Computed values

BaFe3P3O12 in Imma
functional: r2SCAN+U
ΔEf: -2.45 eV atom⁻¹

GaPdBa in P4/nmm
functional: r2SCAN+rVV10
ΔEf: -0.63 eV atom⁻¹

ZnRh2Ba2 in R-3m
functional: r2SCAN+rVV10
ΔEf: -0.29 eV atom⁻¹

Bi4As3S in Pm
functional: r2SCAN+rVV10
ΔEf: -0.06 eV atom⁻¹

NbPS in Immm
functional: DFT (r2SCAN)
ΔEf: -0.96 eV atom⁻¹

Cu2HgSiSe0.417S3.583 in Pmn2_1, random solid solution
functional: DFT (r2SCAN)
ΔEf: -0.48 eV atom⁻¹

dicalcium germanate (Ca2GeO4) in Pnma
functional: DFT (r2SCAN)
ΔEf: -2.80 eV atom⁻¹

AgRb2As3Se6 in P2_1/c
functional: r2SCAN+rVV10
ΔEf: -0.54 eV atom⁻¹

(Ga0.875Ag0.125)2O3 in C2/m, random solid solution
functional: DFT (r2SCAN)
ΔEf: -1.76 eV atom⁻¹

Fe3Hf2Sc in P4/mmm
functional: DFT (r2SCAN)
ΔEf: -0.04 eV atom⁻¹

Sc2Te1.5S1.5 in Fddd, random alloy
functional: r2SCAN+rVV10
ΔEf: -1.77 eV atom⁻¹

titania(B)
functional: DFT (r2SCAN)
ΔEf: -3.33 eV atom⁻¹
expt.: TiO2 (rutile, P42/mnm): formation enthalpy = -218 kcal/mol (298 K)

Mg2SCl2 in P-3m1
functional: r2SCAN+rVV10
ΔEf: -2.01 eV atom⁻¹

CaSrO (10.8% Ca) in Fm-3m, random solid solution
functional: DFT (r2SCAN)
ΔEf: -2.99 eV atom⁻¹

Y0.5La0.5CoO3 in Pnma, random solid solution
functional: r2SCAN+U
ΔEf: -2.54 eV atom⁻¹

Cu6InO8 in Fm-3m
functional: DFT (r2SCAN)
ΔEf: -0.91 eV atom⁻¹